Computed values

With DFT (r2SCAN), we obtain for a (111)-oriented surface of Ba2LaTaO6 (No. 14) (outermost layer 2 O, subsurface 2 O and O) a surface energy of 0.9 J m-2.
With r2SCAN+rVV10, we obtain for KPuSnS3 (No. 11) a total magnetic moment per atom of 0.8 μ_B/atom.